{"compound": "BiOBr/Bi2Te3 heterobilayer", "method": "HSE06 with a spin-orbit shift", "calculated bandgap of Bi2Te3 [eV]": 0.439, "calculated bandgap of BiOBr [eV]": 3.008}
{"compound": "ZrNI on BiTeI", "method": "HSE06 with a spin-orbit shift", "remark": "unreliable, as it has next to no gap", "calculated bandgap of BiTeI [eV]": 0.974, "calculated bandgap of ZrNI [eV]": 1.168}
{"compound": "BiITe on ZrSSe", "method": "HSE06 with a spin-orbit shift", "calculated bandgap of ZrSSe [eV]": 1.376, "calculated bandgap of BiITe [eV]": 0.974}
{"compound": "WSeTe/BiTeI heterobilayer", "method": "HSE06 with a spin-orbit shift", "remark": "unreliable, as it has next to no gap", "calculated bandgap of BiTeI [eV]": 0.974, "calculated bandgap of WSeTe [eV]": 1.493}
{"compound": "SnS on Bi2Te2S", "method": "HSE06 with a spin-orbit shift", "remark": "unreliable, as it has next to no gap", "calculated bandgap of Bi2Te2S [eV]": 0.576, "calculated bandgap of SnS [eV]": 2.126}
{"compound": "Bi2Se3 on PbI2", "method": "HSE06 with a spin-orbit shift", "calculated bandgap of PbI2 [eV]": 2.450, "calculated bandgap of Bi2Se3 [eV]": 0.792}
{"compound": "ZrNI/Bi2Te2Se heterobilayer", "method": "HSE06 with a spin-orbit shift", "calculated bandgap of Bi2Te2Se [eV]": 0.506, "calculated bandgap of ZrNI [eV]": 1.168}
{"compound": "PbI2/GaSe heterobilayer", "method": "HSE06 with a spin-orbit shift", "calculated bandgap of GaSe [eV]": 2.983, "calculated bandgap of PbI2 [eV]": 2.450}
{"compound": "PbI2/PtSe2 heterobilayer", "method": "HSE06 with a spin-orbit shift", "calculated bandgap of PtSe2 [eV]": 1.741, "calculated bandgap of PbI2 [eV]": 2.450}
{"compound": "Bi2Te2Se/SnS heterobilayer", "method": "HSE06 with a spin-orbit shift", "remark": "unreliable, as it has next to no gap", "calculated bandgap of SnS [eV]": 2.126, "calculated bandgap of Bi2Te2Se [eV]": 0.506}
{"compound": "BiClTe/In2Se3-tet heterobilayer", "method": "HSE06 with a spin-orbit shift", "calculated bandgap of In2Se3-tet [eV]": 1.504, "calculated bandgap of BiClTe [eV]": 1.337}
{"compound": "SnS2/Bi2Se3 heterobilayer", "method": "HSE06 with a spin-orbit shift", "calculated bandgap of Bi2Se3 [eV]": 0.792, "calculated bandgap of SnS2 [eV]": 2.457}